First-principles data

* Y2Sc2Rh [C2/c]: DFT (r2SCAN) volume 25.6 Å3/atom